When the recoil ejection of HfF4 from the surface of rearranged form of amorphous HfO2 with F, then modified (O replaced by 2 F: 2.5 per nm²) (kick along the outward normal to the group HfF4 as a whole with ligands that it shared with its neighbours, which has 1 Hf-F, 1 Hf-O and 3 F-Hf bonds to the surface and whose Hf lies 1.86 Å below the highest atom, 1.19 nm² cell at 0 K, one trajectory after a recoil of 9.157 eV) is calculated with r²SCAN molecular dynamics (remark: may be off, as the trajectory didn't conserve energy well; a learned potential made the glass), the force pulling the HfF4 back (at 20.04 fs) is 5.22 eV/Å, the force pulling the HfF4 back (at 44.04 fs) is 4.93 eV/Å, the force pulling the HfF4 back (at 74.04 fs) is 3.21 eV/Å, the force pulling the HfF4 back (at 116.04 fs) is 1.42 eV/Å, the force pulling the HfF4 back (at 167.04 fs) is 0.47 eV/Å and the force pulling the HfF4 back (at 224.04 fs) is 0.33 eV/Å.